First-principles data

Q: What does r2SCAN give for Al2SiS (I-42d)?
A: The electron effective mass in the ab plane is 0.45 m_0 and the electron effective mass along [001] is 0.34 m_0.

Task: estimate the r2SCAN+rVV10 result for C12H22Se2Si2 (P-1).
Answer: electron effective mass m* along a direction tilted 9° from the reciprocal axis a* 4.7 m_0, electron effective mass me* (9° off the b-axis) 11 m_0 and electron effective mass in a direction tilted 6 degrees from the perpendicular to the ab plane 16 m_0